Computed values

| Compound | Symmetry | System | Functional | Remark | Result |
|---|---|---|---|---|---|
| CuPt-ordered In0.5Ga0.5Sb | - | +2% biaxial strain in (0001), no Poisson relaxation | DFT-LDA | - | strain-induced change in total energy 8.712 meV/atom; ⟨σ∥⟩ (tension positive) 2.148 GPa |
| InLiMoO4 | Cm | - | DFT (PBE) | doubtful | electron effective mass m* 2.60 m_e |
| Cu4Ga2O7 | P63/mmc | - | DFT (PBEsol) | - | magnetization M 0.22 μB per atom |
| Pb2BiTaO6 | P4/mmm | - | r2SCAN meta-GGA | - | formation energy from the elements -1.62 eV/atom |